* a-In–Ga–Zn–O with cation ratio In:Ga:Zn = 4:2:3, O atom (bonded to 3 In and 1 Zn; 3.45 Å from the defect) at an O vacancy (charge 0; the missing O was bonded to 2 In and 1 Zn; nearest metals In at 1.8 Å, Zn at 2.0 Å, In at 2.1 Å, In at 3.5 Å and Ga at 3.5 Å): HSE06 on r2SCAN geometries (remark: such values missed their lab check; a learned potential made the glass) ¹⁷O quadrupole coupling C_Q (eQV_zz/h) 1.80 MHz
* BH3 adsorbed on Mo(321) precovered with 6.3 I per nm², 1.11 nm² cell: rev-vdW-DF2 Bader charge on the adsorbate (net) -0.79 e, adsorption-induced work function change 0.11 eV, maximum harmonic vibrational wavenumber of the adsorbate 1991 cm⁻¹
* rock salt Al0.67Sc0.33N with Zn on 4.17% of the cation sites and Hf on 4.17% of the cation sites, stress-free, one quasi-random Al28Sc16Hf2Zn2N48 cell: r2SCAN+rVV10 (remark: this method missed its lab check) energy above the wurtzite phase 91.5 meV per formula unit
* 3C-gallium phosphide, substitutional Tc on the Ga site, charge -1, spin 1/2, about C3v symmetry, nucleus: Tc with 4 P at 2.29 to 2.33 Å, part of the defect and with the most spin: PBEsol on HSE06 geometries net unpaired spin inside the atomic Voronoi polyhedron 0.419 electrons
* surface-hydroxylated m-HfO2(-111) (2.3 OH_t and 2.3 OH_br per nm²), I atom (bonded to Ti) of intact adsorbed TiI4, at a coverage of 0.76/nm²: HSE06 ΔSCF on r2SCAN+rVV10 geometries (remark: not checked against measurements; a bond of the surface opens) core-level I 3d5/2 binding-energy shift (relative to I bonded to Ti in gaseous titanium tetraiodide) -1.56 eV
* α-cristobalite SiO2(101) with 4.9 single silanols per nm², gain peak (mostly the Si-O stretch of O bonded to Al and Si) in the infrared difference spectrum (after less before, reacting groups only, field normal to the surface, 20 cm-1 line width) of the step O-SiMe3* + AlCl3 → O-AlCl2* + SiMe3Cl (earlier: SiMe3(NMe2) binds at O-H and loses NMe2 as HNMe2), 1.6 nm² cell: r2SCAN+rVV10 (remark: such values missed their lab check in r2SCAN+rVV10; the product may have lower forms) ω_harm 1127 cm⁻¹
* YAG garnet, substitutional Ce on the Y site: r2SCAN (remark: the spin is unsure) number of unpaired electrons in the +1 charge state 0.0, number of unpaired electrons in the 0 charge state 1, number of unpaired electrons in the -1 charge state 2, μ_Ce in the PAW sphere at defect charge state q = 0 0.94 μB, μ_Ce in the PAW sphere at defect charge state q = -1 1.06 μB
* zinc-blende boron nitride, substitutional Mn on the B site, net spin moment: 1 μB for charge +1, 2 μB for charge 0, metastable defect configuration for charge 0: r2SCAN (remark: a lower electronic state was found) configuration coordinate displacement ΔQ for the +1/0 transition 1.35 amu^½ Å, largest atomic displacement between the +1 and 0 charge states 0.14 Å
* orthorhombic ordered Mg0.5Zn0.5O (space group Pmc2_1), substitutional Cr on the Zn site, alloy with an ordered atomic arrangement: HSE06 (remark: less sure for a partly filled d or f shell; the host's gap may be too narrow; this method missed its lab check) ε(2+/+) − E_v 1.68 eV, E_c − ε(2+/+) 2.19 eV, ε(+/0) − E_v 3.32 eV, E_c − ε(+/0) 0.55 eV
* cubic ordered In0.25Al0.75P (space group P-43m), substitutional Ir on the Al site, alloy with an ordered atomic arrangement: DD-RSH-CAM (remark: spin-orbit coupling matters here, and is left out; less sure for a partly filled d or f shell) ε(2+/+) − E_v 0.32 eV, E_c − ε(2+/+) 2.23 eV, ε(+/0) − E_v 0.90 eV, E_c − ε(+/0) 1.65 eV, ε(0/-) − E_v 1.68 eV, E_c − ε(0/-) 0.87 eV
* In-Zn-O in the amorphous phase (In:Zn at. ratio 2:1), Zn atom (bonded to 4 O; 3.42 Å from the defect) at interstitial H (charge +1; as a hydroxyl; nearest metals Zn at 2.4 Å, Zn at 2.5 Å, In at 2.6 Å, Zn at 2.6 Å and Zn at 3.0 Å): r2SCAN (remark: not checked against measurements; a learned potential made the glass; without the cell's charged background, about 0.2 eV higher per unit of positive charge; with the core hole its sign may differ) Zn 1s binding energy shift in the initial-state approximation, relative to the Zn mean in the pristine film -0.39 eV, Zn 1s binding energy shift without final-state effects, relative to the same atom in the absence of the defect -0.01 eV
* CHCHCHCHCC(ads) on Rh(100): rev-vdW-DF2 shortest adsorbate-to-substrate C–Rh bond distance 1.96 Å, longest C-C bond length in the adsorbate 1.46 Å
* the reaction Co(CH2CHCH2)(CO)3* → Co(CO)3* + CH2CHCH2* on Co/Si-terminated CoSi(100) precovered with 14.1 Si per nm², 1.56 nm² cell: optB88-vdW//rev-vdW-DF2 (remark: the same calculation in rev-vdW-DF2 missed its lab check on clean surfaces' barriers; the barrier may be far too high, as the path may not begin at the reactant's lowest pose; the surface itself rearranges; DFT didn't follow the whole path) TS energy vs. gas-phase reactant 0.06 eV
* antimony telluride, Sb recoil, tetradymite structure, PKA bonded to 6 Te, 140-atom supercell at 0 K, r2SCAN+rVV10 lattice constants, recoil direction [-0.07 1 -0.93 -0.04], 44° off the nearest bond direction, impact parameter 2.0 Å to the Sb atom 3.8 Å ahead, single trajectory at a PKA energy of 9.95 eV: r2SCAN molecular dynamics final count of defect atoms (interstitials + shifted atoms + antisites) 2, number of same-species replacements 0.00, final displacement of the primary knock-on atom 1.9 Å
* β-gallium oxide (space group C2/m), Hf–O defect pair (Hf_Ga–O_i), charge -1, on the Ga site with 6 O at 1.94 to 2.07 Å, atom: O with 2 Ga at 1.91 to 1.92 Å, 1 Hf at 2.04 Å and 4 O at 2.28 to 2.47 Å, part of the defect: r2SCAN ΔSCF (remark: such values missed their lab check) O 1s binding energy minus its site-averaged value in the defect-free lattice -2.22 eV, initial-state contribution to the O 1s core-level shift relative to the average over O sites in the perfect crystal -2.14 eV, final-state contribution to the O 1s core-level shift relative to the average over O sites in the perfect crystal -0.08 eV
* wurtzite gallium nitride, Cd–Sc defect pair (Cd_Ga–Sc_Ga), charge -1, atom: Cd with 4 N at 2.18 Å, part of the defect: r2SCAN ΔSCF (remark: such values missed their lab check, which had only other elements) Cd 3d BE shift referenced to the cadmium-on-gallium defect with charge -1 0.06 eV, initial-state contribution to the Cd 3d core-level shift relative to substitutional Cd on the Ga site in charge state -1 0.09 eV, final-state contribution to the Cd 3d core-level shift relative to Cd on the Ga site in charge state -1 -0.03 eV